Simulation summary

Ag4AuSn in C2, -3.6% uniaxial deformation along [001] by BEEF-vdW (remark: doubtful) → strain energy Es 5.337 meV atom⁻¹
ordered In0.25Al0.75Sb0.5As0.5 in Cm, under biaxial strain of -1.6% in the (010) plane by PET-MAD-S 1.6+D3(BJ) (machine-learned potential) → strain energy Es 4.902 meV atom⁻¹, ⟨σ∥⟩ (tension positive) -1.857 GPa
CsLiSnBr4Cl2 in C2, -3% biaxial (001) strain at constant perpendicular cell length by SG4 → strain energy Es 6.059 meV atom⁻¹, ⟨σ∥⟩ (tension positive) -0.912 GPa
L12 MnNi3, +2% [110] uniaxial strain, lateral dimensions fixed by MEAM (force field) → strain energy Es 3.748 meV atom⁻¹, stress along the uniaxial loading direction (positive for tension) 5.151 GPa
TiRuAl2 in F-43m, under biaxial strain of +2.4% in the (001) plane by DFT-r2SCAN → strain energy Es 5.733 meV atom⁻¹, ⟨σ∥⟩ (tension positive) 2.939 GPa
InGa5BAs7 in R3m, -1.5% uniaxial strain along [0001] by PET-OMAD-S+D3(BJ) (machine-learned potential) → strain energy Es 2.005 meV atom⁻¹, stress along the uniaxial loading direction (positive for tension) -2.035 GPa
Na2NiZnO4 in P2/m, +1.2% uniaxial strain along [100] by DFT-HSE06 → strain energy Es 0.945 meV atom⁻¹, stress along the uniaxial loading direction (positive for tension) 2.471 GPa
Mg3Zn3S2Te3Se in Cm, +2% uniaxial deformation along [010] by PET-OMat-S (machine-learned potential) → strain energy Es 1.814 meV atom⁻¹, stress along the uniaxial loading direction (positive for tension) 1.078 GPa
ordered Cd0.75Zn0.25S0.125Se0.875 in P3m1, under biaxial strain of +3% in the (0001) plane by DFT-r2SCAN → strain energy Es 12.94 meV atom⁻¹, ⟨σ∥⟩ (tension positive) 2.493 GPa
YGaN2 in P-4m2, +1% uniaxial deformation along [100] by DFT (LDA) → strain energy Es 0.554 meV atom⁻¹, stress along the uniaxial loading direction (positive for tension) 1.403 GPa
NbO in Pm-3m, +2% biaxial strain in the (110) plane by SevenNet-0 (machine-learned potential) → strain energy Es 7.521 meV atom⁻¹, ⟨σ∥⟩ (tension positive) 4.664 GPa
ordered Cs0.2K0.4Rb0.4F in C2/m, -2% uniaxial deformation along [001] by DFT-PBEsol → strain energy Es 0.756 meV atom⁻¹, stress along the uniaxial loading direction (positive for tension) -0.548 GPa
ordered Cs0.5Rb0.5LaO2 in P-6m2, +3% biaxial (0001) strain at constant perpendicular cell length by DFT-r2SCAN → strain energy Es 22.97 meV atom⁻¹, ⟨σ∥⟩ (tension positive) 5.642 GPa
CaZrHf2O7 in C2, under biaxial strain of +1% in the (001) plane by PET-MAD-S 1.6 (machine-learned potential) → strain energy Es 1.829 meV atom⁻¹, ⟨σ∥⟩ (tension positive) 1.855 GPa
baddeleyite-type TiO2 in P21/c, under biaxial strain of +1.5% in the (001) plane by PET-MAD-S 1.6 (machine-learned potential) (remark: doubtful) → strain energy Es -9.806 meV atom⁻¹, ⟨σ∥⟩ (tension positive) -2.685 GPa
Sc4In3N7 in R3m, -4.5% uniaxial strain along [0001], other dimensions held by BEEF-vdW → strain energy Es 28.74 meV atom⁻¹, stress along the uniaxial loading direction (positive for tension) -16.79 GPa
Ca2SnF8 in C2/m, +1.5% shear, axes [010] and [001] by DFT-PBEsol → strain energy Es 0.149 meV atom⁻¹, shearing stress 0.230 GPa
AgAlSe2 in P3m1, -1.5% uniaxial deformation along [1-100] by revTPSS → strain energy Es 1.233 meV atom⁻¹, stress along the uniaxial loading direction (positive for tension) -1.258 GPa
Cs4TlBr5 in I4, +1% biaxial (001) strain at constant perpendicular cell length by DFT-PBEsol → strain energy Es 0.943 meV atom⁻¹, ⟨σ∥⟩ (tension positive) 0.330 GPa
MoMn2Al in Fm-3m, -1.5% biaxial strain in the (001) plane by MACE-MPA-0 (machine-learned potential) → strain energy Es 5.195 meV atom⁻¹, ⟨σ∥⟩ (tension positive) -4.277 GPa
wolframite-type GaTaO4, under biaxial strain of -2.4% in the (001) plane by DFT-r2SCAN → strain energy Es 15.60 meV atom⁻¹, ⟨σ∥⟩ (tension positive) -10.18 GPa
LiAgGa2Te4 in I-4, +3.6% uniaxial deformation along [110] by r²SCAN+D4 → strain energy Es 4.588 meV atom⁻¹, stress along the uniaxial loading direction (positive for tension) 1.339 GPa
InGa3P3Sb in P3m1, -1.6% biaxial strain in the (11-20) plane by PET-OMat-S (machine-learned potential) → strain energy Es 4.795 meV atom⁻¹, ⟨σ∥⟩ (tension positive) -1.970 GPa
MgNi2Al in P4/mmm, +2.25% uniaxial deformation along [110] by MACE-MPA-0 (machine-learned potential) → strain energy Es 2.661 meV atom⁻¹, stress along the uniaxial loading direction (positive for tension) 2.943 GPa